Computed values

Formula  Theory  Energy relative to the initial configuration [eV]
Si: the Si(001) surface with 1 C, 2 Cl and 1 Si added, structure 72e4f4  r²SCAN  -2.00
HfO2: polar orthorhombic HfO2 with 1 F, 1 Si and 1 H added, and 1 Hf removed, in charge state +2, structure ccfdfb  Ours   (PBEsol)  -0.68
Ru: the Ru(0001) surface with 1 O, 2 Ru and 1 H added, structure b51c9c  Ours   (PBEsol)  0.01
SiO2: α-quartz with 1 O and 3 H added, and 1 Si removed, structure 020fbe  Ours   (PBEsol)  -9.78
TiN: the TiN(001) surface with 1 N, 1 Si and 1 Ti added, structure aa2dc4  r²SCAN  -4.41